{"formula": "clean Mo(110)", "case": "surface Mo atom (bonded to 10 Mo, and to C of the adsorbate; level with the adsorbate-free surface's top heavy atom; one of 2 alike) beside intact adsorbed RuCpEt(CO)2, adsorbed at an areal density of 0.89/nm²", "xc": "r²SCAN ΔSCF on r²SCAN+rVV10 geometries", "remark": "its lab check passed, but had no case like this", "core-level Mo 3d5/2 binding energy (from the Fermi level, calibrated to one measured line) [eV]": 227.56, "core-level Mo 3d5/2 binding-energy shift (relative to the substrate's own line) [eV]": -0.34, "initial-state part of the Mo 3d5/2 shift (relative to the substrate's own line) [eV]": -0.33, "final-state (screening) part of the Mo 3d5/2 shift (relative to the substrate's own line) [eV]": -0.01}